r2SCAN+rVV10 run on CsTbTeCl2 in P4/mbm finished: density = 4.79 g/cm³, energy above competing phases = 75 meV/atom